Calculated properties

We ran DFT (PBEsol) on Rh3Co13 (Cmm2, orthorhombic) (+2% isotropic strain within the (010) plane) (remark: doubtful) and found that its strain energy per atom is 12.25 meV per atom.
We ran PET-OMat-S (machine-learned potential) on AlBN2 (P-4m2, tetragonal) (+3% equibiaxial strain in (110), other strain components zero) and found that its strain energy per atom is 26.35 meV per atom and its average in-plane stress (tensile positive) is 16.30 GPa.
When Sr2Cu2O5 (Pbam, orthorhombic) ([100] axis strained by +2.4%, remaining dimensions unchanged) is calculated with PET-OMAD-S (machine-learned potential), the strain energy per atom is 3.501 meV per atom and the axial stress under uniaxial loading (tensile positive) is 3.746 GPa.
We ran SevenNet-0 (machine-learned potential) on a free-standing 2D crystal of BiOI (+1.5% in-plane biaxial strain) and found that its strain energy per atom is 3.661 meV per atom and its mean normal membrane stress (tension positive) is 1.406 N/m.
When CuAu5In2 (Pmm2, orthorhombic) (+2% equibiaxial strain in (010), other strain components zero) is calculated with MACE-MPA-0 (machine-learned potential), the strain energy per atom is 8.870 meV per atom and the average in-plane stress (tensile positive) is 3.573 GPa.
When InAlO3 (R3c, rhombohedral) (-0.5% isotropic strain within the (0001) plane) is calculated with PET-MAD-S 1.6 (machine-learned potential), the strain energy per atom is 0.805 meV per atom and the average in-plane stress (tensile positive) is -2.519 GPa.
We ran PET-OMat-S (machine-learned potential) on hexagonal Gd2O3 (+1.6% isotropic strain within the (11-20) plane) and found that its strain energy per atom is 3.735 meV per atom and its average in-plane stress (tensile positive) is 2.662 GPa.
When ordered GaTe0.5Se0.5 (P6_3mc, hexagonal) (+1.6% isotropic strain within the (0001) plane) is calculated with r2SCAN+D3(BJ), the strain energy per atom is 4.277 meV per atom and the average in-plane stress (tensile positive) is 1.592 GPa.
When Fe7Co3PdNi3 (P4mm, tetragonal) (+1.8% [001]/[100] shear strain) is calculated with SevenNet-0 (machine-learned potential), the strain energy per atom is 0.789 meV per atom and the shearing stress is 1.223 GPa.
When Ga4AlAs5 (I-4) (+0.5% biaxial strain in the (001) plane) is calculated with MACE-MPA-0 (machine-learned potential), the strain energy per atom is 0.318 meV per atom and the average in-plane stress (tensile positive) is 0.432 GPa.
When D022 VAl3 (I4/mmm) (+2.4% shear strain between [100] and [001]) is calculated with PET-OMAD-S (machine-learned potential), the strain energy per atom is 2.274 meV per atom and the shearing stress is 2.161 GPa.
We ran CHGNet 0.3.0 (machine-learned potential) on Fe2AlB2 (Cmmm) (+1.6% biaxial strain in the (001) plane) and found that its strain energy per atom is 3.123 meV per atom and its average in-plane stress (tensile positive) is 3.287 GPa.
When ScInTe3 (Cmc21) (-3% uniaxial strain along [100]) is calculated with rev-vdW-DF2, the strain energy per atom is 4.904 meV per atom and the axial stress under uniaxial loading (tensile positive) is -1.607 GPa.
We ran PET-MAD-S 1.6 (machine-learned potential) on CoB (Pnma, orthorhombic) (+1.5% isotropic strain within the (100) plane) and found that its strain energy per atom is 5.199 meV per atom and its average in-plane stress (tensile positive) is 7.446 GPa.
When In4Ga2Se5S (P3m1, trigonal) (uniaxial [1-100] strain of +2.4%) is calculated with PET-MAD-S 1.6+D3(BJ) (machine-learned potential), the strain energy per atom is 3.256 meV per atom and the axial stress under uniaxial loading (tensile positive) is 1.587 GPa.
When Ir3Te4 (R-3m) (+0.8% biaxial strain in the (11-20) plane) is calculated with PET-OMat-S (machine-learned potential), the strain energy per atom is 0.759 meV per atom and the average in-plane stress (tensile positive) is 0.591 GPa.
When CaGa4O7 (C2/c) (+1.5% shear strain between [100] and [010]) is calculated with r2SCAN meta-GGA, the strain energy per atom is 0.243 meV per atom and the shearing stress is 0.339 GPa.
When Hg6S4SeTe (P3m1, trigonal) (uniaxial [11-20] strain of -2%) is calculated with Stillinger-Weber (force field), the strain energy per atom is 1.860 meV per atom and the axial stress under uniaxial loading (tensile positive) is -1.102 GPa.
We ran SevenNet-l3i5 (machine-learned potential) on γ-Ba4Ta2O9 (P6_3/m, hexagonal) (uniaxial [1-100] strain of -2.4%) and found that its strain energy per atom is 3.209 meV per atom and its axial stress under uniaxial loading (tensile positive) is -2.311 GPa.
When Mg3HgZn4Se8 (P3m1, trigonal) (-1% isotropic strain within the (0001) plane) is calculated with DFT (PBEsol), the strain energy per atom is 1.627 meV per atom and the average in-plane stress (tensile positive) is -0.993 GPa.
We ran DFT (PBEsol) on MgZn2O3 (I-4m2) (+1% biaxial strain in the (110) plane) and found that its strain energy per atom is 0.652 meV per atom and its average in-plane stress (tensile positive) is 0.931 GPa.
We ran HISS on BaCa2Sn (Cmcm, orthorhombic) (+1.6% equibiaxial strain in (001), other strain components zero) and found that its strain energy per atom is 3.726 meV per atom and its average in-plane stress (tensile positive) is 0.873 GPa.
When Mn2Fe4CoNi5 (Pmm2, orthorhombic) (uniaxial [010] strain of -0.5%) is calculated with MEAM (force field), the strain energy per atom is 0.150 meV per atom and the axial stress under uniaxial loading (tensile positive) is -0.819 GPa.
We ran DFT (PBEsol) on Zr3Ir2Cu (Cmmm, orthorhombic) ([001] axis strained by -4.5%, remaining dimensions unchanged) (remark: doubtful) and found that its strain energy per atom is 29.68 meV per atom.
We ran PET-OMat-S (machine-learned potential) on Fe7Co2 (P-3m1) (+1.5% biaxial strain in the (0001) plane) and found that its strain energy per atom is 5.804 meV per atom and its average in-plane stress (tensile positive) is 5.366 GPa.
When Sr7In3O2 (Cmmm, orthorhombic) (uniaxial [100] strain of -1%) is calculated with MACE-MPA-0 (machine-learned potential), the strain energy per atom is 0.404 meV per atom and the axial stress under uniaxial loading (tensile positive) is -0.450 GPa.
We ran PET-MAD-S 1.6 (machine-learned potential) on HgZnSe2 (Cm) (+0.75% uniaxial strain along [11-20]) and found that its strain energy per atom is 0.214 meV per atom and its axial stress under uniaxial loading (tensile positive) is 0.358 GPa.
We ran DFT (PBEsol) on Hg3BiI3 (Pm, monoclinic) (uniaxial [010] strain of -1.5%) and found that its strain energy per atom is 0.471 meV per atom and its axial stress under uniaxial loading (tensile positive) is -0.256 GPa.
We ran optPBE-vdW on In8NAs7 (R3, rhombohedral) (+1.5% [1-100]/[0001] shear strain) and found that its strain energy per atom is 0.419 meV per atom and its shearing stress is 0.348 GPa.
When Zr5Al3 (I4/mcm, tetragonal) (uniaxial [001] strain of -1.5%) is calculated with r2SCAN meta-GGA, the strain energy per atom is 2.385 meV per atom and the axial stress under uniaxial loading (tensile positive) is -2.334 GPa.
When Ca8Pd6CuAg (Fmm2, orthorhombic) (-4.5% equibiaxial strain in (100), other strain components zero) is calculated with CHGNet 0.3.0 (machine-learned potential), the strain energy per atom is 35.35 meV per atom and the average in-plane stress (tensile positive) is -5.970 GPa.
When elpasolite Cs2AgBiBr6 (-1.2% isotropic strain within the (001) plane) is calculated with PET-OMat-S (machine-learned potential), the strain energy per atom is 0.944 meV per atom and the average in-plane stress (tensile positive) is -0.368 GPa.